DFT results

compound & case & method & remark & result \\
\hline
a (100) superlattice of rutile TiO2 and SnO2 & 2 and 1 cation planes in turn, stress-free, space group Pnn2, the ideal rutile cell's axes & LDA & the same calculation in PBEsol on the r2SCAN+rVV10 structure missed its lab check; the rutile cell can't hold a distortion that may lower it & ε$_∞$ along a 5.88; bb component of the electronic dielectric tensor 6.04; optical dielectric constant along the c axis 7.17 \\
gas-phase dissociation MoCl(PMe3) → MoCl + PMe3 & - & CCSD(T)//ωB97X-D3(BJ) & not checked against measurements & ΔE$_{diss}$(0 K) 1.72 eV \\